Simulation summary

## orthorhombic HfGeO4 (Cmmm, orthorhombic)
PBEsol results
formation energy from the elements: -2.6 eV/atom

## cubic MgNbCuNi (F-43m, cubic)
RPA@r2SCAN results
formation energy from the elements: 0.0 eV/atom

## monoclinic La4Se3SAt4 (Cm, monoclinic)
r2SCAN+D3(BJ) results
formation energy from the elements: -2.1 eV/atom

## cubic CdRh2Zn (Fm-3m, cubic)
PET-OMAD-S (machine-learned potential) results
formation energy from the elements: -0.2 eV/atom

## VReSb4 (Cm)
LDA results
remark: doubtful: it includes the strain energy of another functional's geometry
formation energy from the elements: 0.1 eV/atom

## InGa2PBi2 (P3m1)
r²SCAN results
formation energy from the elements: 0.0 eV/atom

## trigonal Ga5AlN2P4 (P3m1, trigonal)
LAK results
remark: doubtful: it includes the strain energy of another functional's geometry
formation energy from the elements: -0.4 eV/atom

## orthorhombic FeB4 (Immm, orthorhombic)
PBEsol results
formation energy from the elements: -0.2 eV/atom